| crystal | symmetry | method | magnetic moment [μB per atom] |
|---|---|---|---|
| Sr2Rh3Pt intermetallic | R-3m | r2SCAN | 0.03 |
| Zn2FeTaO6 (zinc iron tantalum oxide) | P2_1/m | r2SCAN+U | 0.00 |
| K3Tl2US6 (potassium thallium uranium sulfide) | P-1 | r2SCAN+rVV10 | 0.00 |
| Sc13Ag2 intermetallic | P-1 | r2SCAN | 0.45 |
| BaFe2H6 | P6/mmm | r2SCAN | 0.00 |
| La3ZnGa2 intermetallic | P-3m1 | r2SCAN | 0.00 |
| SrCaMnTe3 (strontium calcium manganese telluride) | Cmcm | r2SCAN+rVV10 | 0.00 |
| CoTiS2 | Pnma | r2SCAN | 0.00 |